Al(C$_2$H$_5$)$_3$ at Al-terminated TiAl(110) (γ phase) precovered by 19.0 Ti per nm², 1.37 nm² cell / rev-vdW-DF2 (remark: the surface itself rearranges; the layer rearranges into a lower form than its reference; it may split as it lands) / ΔΦ$_{ads}$ -0.54 eV / top harmonic vibrational frequency of the adsorbed species 3000 cm⁻¹